crystal	space group	method	result
monoclinic PbAcO2F	#11	r²SCAN	m*h,a 0.80 m_e; mh* (∥ b) 2.3 m_e; hole effective mass mh* normal to the (001) plane 4.6 m_e
monoclinic ScInCl6	#5	r2SCAN+rVV10	hole mass along an axis tilted 13° from [101] 1.3 m_e; hole mass along an axis tilted 12° from [10−1] 5.3 m_e; mh* (∥ b) 11 m_e